First-principles data

## Ti5Si3 (P63/mcm), Au on Si's site
RPBE on r²SCAN geometries results
remark: not checked against measurements
defect formation energy of dissolved Au, chemical potentials fixed by bulk Au and bulk Si: 1.55 eV

## the aqueous cleavage of the Ge-Cl bond of Ge(OH)3-Cl by HF, 3 further explicit waters, etchant at 1 mol/L, associative path
ωB97M-V/SMD//B3LYP-D4 results
remark: this method missed its lab check; the change with temperature is unreliable
overall free-energy barrier ΔG‡ (80 °C, largest climb from the reactants or any earlier minimum): 43.8 kJ/mol
per-bond log10 TST rate (rate in s⁻¹) for 1 M etchant at T = 80 °C: 6.4

## Al(CH3)2Cl/Ag(111) (clean surface), coverage 0.87 × 10¹⁴ cm⁻², molecular state
r²SCAN+rVV10 results
remark: this method missed its lab check
E_ads (vs. ½ [AlMe2Cl]2): -0.33 eV

## CH₂C(C)CH₂(a) → CH₂C(C)CH(a) + H(a) on the Ru(0001) facet
harmonic transition-state theory on RPBE//rev-vdW-DF2 results
log10(k_f/s⁻¹) at 200 °C: 6.8
log10(k_f/s⁻¹) at 300 °C: 7.9
log10(k_f/s⁻¹) at 400 °C: 8.7
log10 of the reverse rate constant in s⁻¹ at 300 °C, per site at unit coverages: 8.4

## amorphous Al₂O₃ with 7.2 OH/nm², reaction O-H* + MoOCl4 → O-MoOCl3* + HCl, 1.11 nm² surface unit cell, gas-phase pressure of 10 Pa
transition-state theory on optB88-vdW//r²SCAN+rVV10 results
remark: r2SCAN+rVV10 missed its lab check on sticking probabilities; includes a surface proton's move; one patch of a glass that a learned potential made; other bonds change too; the slab has a lower form
log10 of the site-normalised net rate (s⁻¹) at 150 °C, parallel reactions not considered: 4.2
log10 of the site-normalised net rate (s⁻¹) at 250 °C, parallel reactions not considered: 4.2
log10 of the site-normalised net rate (s⁻¹) at 350 °C, parallel reactions not considered: 4.1
log10 of the site-normalised net rate (s⁻¹) at 450 °C, parallel reactions not considered: 4.1

## clean (110) surface of RuAl, surface Ru atom (bonded to 6 Al and 4 Ru, and to C and Al of the adsorbate; 0.2 Å above the adsorbate-free surface's top heavy atom) beside intact adsorbed AlMe2(OiPr), 1.00 nm⁻² coverage
RPBE ΔSCF on r²SCAN+rVV10 geometries results
remark: its lab check passed, but had no case like this; its calibration, in a metal, may not carry over; at best metastable, as a reacted form is lower
E_B(Ru 3d5/2) (E_F = 0, calibrated to one experimental line): 278.89 eV

## polar orthorhombic (Pca21) ZrO₂ with Y on 3.12% of the cation sites and Ta on 3.12% of the cation sites, σ = 0, one Zr₃₀YTaO₆₄ SQS supercell, coherent polarization reversal with polar/spacer layer exchange
r2SCAN results
remark: the same calculation in r2SCAN+rVV10 missed its lab check; another path to the same state is lower; real films switch at far lower fields
intrinsic coercive field from the maximum slope of the switching path, forward: 12.2 MV/cm
intrinsic coercive field for backward switching, from the steepest slope of the energy path: 12.2 MV/cm

## adsorbed iridium cluster of 4 atoms on clean MgO(100), unreacted with the surface
HSE06+D3(BJ)//r²SCAN+rVV10 results
remark: the same calculation in r2SCAN+rVV10 missed its lab check; the flat form isn't level
energy of the heaped or upright form less the flat-lying form: -0.77 eV

## Σ25 (534)[11-2] symmetric tilt grain boundary in bcc Ta
PBEsol with spin–orbit coupling + Landauer transport results
remark: the same calculation in r2SCAN missed its lab check
ASR (area-specific resistance): 0.575 fΩ m²
average electron reflection coefficient: 50.3 %
Landauer conductance per unit cross-sectional area: 0.8741 ×10¹⁵ S/m²

## reactant complex of the gas-phase oxidative addition Ir(MeCp) + NH3 → IrH(MeCp)(NH2), spin triplet
PBE0-D3(BJ)//ωB97X-D3(BJ) results
remark: not checked against measurements; strong spin-orbit coupling is left out
H − H(separated reactants) at 298 K: -156.9 kJ/mol

## rhombohedral CsGa₇ (R3̄m, No. 166), r2SCAN lattice parameters and atomic positions
LAK + Boltzmann transport with a constant mean free path results
remark: not checked against measurements
orbital MR (B ⊥ I, Bλ = 100 T nm, three-axis average): 2.6 %
orbital MR (B ⊥ I, Bλ = 1000 T nm, three-axis average): 90 %
orbital magnetoresistance with field parallel to current (average of three axes, B times mean free path = 100 T nm): 1.3 %
orbital magnetoresistance with field parallel to current (average of three axes, B times mean free path = 1000 T nm): 18 %

## clean GaAs (111)B substrate with the (2×2) surface structure, reaction GaCl(g) → GaCl* (adsorption of a growth species), 1.66 nm² supercell
ωB97M-V//r²SCAN+rVV10 results
remark: not checked against measurements; a bond of the slab itself opens
E_ad (< 0 for a bound adsorbate): -0.88 eV

## P21/c Hf₀.₅Zr₀.₅O₂ with 12.5% of the cations replaced by Sm, charge-balanced by O vacancies at 3.12% site concentration, fully relaxed Hf₁₄Zr₁₄Sm₄O₆₂ supercell, one special quasi-random structure
PBEsol results
remark: not checked against measurements; the polar phase is strongly distorted
E − E_Pca2_1: -24.6 meV per formula unit

## orthorhombic B₃Nb₂ (Cmcm, No. 63)
r²SCAN+rVV10//rev-vdW-DF2 results
remark: not checked against measurements
Gibbs formation energy at 200 °C, harmonic phonons: -0.827 eV/atom
Gibbs formation energy at 300 °C, harmonic phonons: -0.824 eV/atom
Gibbs formation energy at 400 °C, harmonic phonons: -0.821 eV/atom

## TiO₂ (anatase, (101) surface, no adsorbates), ordered monolayer of the carboxylic acid C7H6O2 (R-COOH → RCOO* + H*, R = phenyl, H* on a surface anion), 3.45 molecules/nm², 2 per cell
rev-vdW-DF2 results
remark: this kind of calculation missed its lab check
ML thickness (top atom of uncoated substrate to top atom of film, leaving out H): 5.3 Å

## Cl_Se in free-standing puckered monolayer SnSe
r²SCAN+rVV10 with spin–orbit coupling results
remark: a shallow level, mostly set by the cell's size; depends on the cell's size; one charge is never the lowest in HSE06 (negative U); such values missed their lab check
(+1/0) donor level above the valence band: 1.09 eV
(+1/0) donor level below the conduction band: 0.21 eV
ε(+1/0) − E_vac: -3.56 eV